Simulation summary

crystal & symmetry & theory & hole effective mass (harmonic mean over directions) [mₑ] \\
\hline
MgPbZn2Te4 & P-4m2, No. 115 & PBE & 0.710 \\